Computed values

MgCd2Cl6 in C2/m was studied in r²SCAN+D3(BJ), where its harmonic mean of the directional hole effective masses equals 1.694 m_0. CdHg2STe2 in Cmc2_1 was studied in TASK, where its harmonic mean of the directional hole effective masses equals 0.155 m_0.